| Formula | Case | measured | Method | ab-plane electron-phonon resistivity at 300 K [μΩ cm] | ρph(300 K) along c [μΩ cm] | Electron-phonon coupling constant λ | Conduction-electron mean free path at 300 K [nm] |
|---|---|---|---|---|---|---|---|
| fluorite-type CoSi2 | biaxial ε∥ = -1%, (111) plane | unstrained CoSi2 (Fm-3m): resistivity = 15 μΩ cm (single crystal, 298 K, high residual resistivity from defects); unstrained CoSi2 (fluorite, Fm-3m): resistivity = 15 μΩ cm (298 K, approximate) | r2SCAN | 8.684 | 8.760 | 0.385 | 11.33 |